DFT results

* stannite Cu2CdSnTe4, uniaxially strained by -1.6% along [001]: DFT-HSE06 calculated direct gap E_g,dir 0.729 eV, E(ε) − E(0) 0.874 meV/atom, applied uniaxial stress (σ > 0 for tension) -0.562 GPa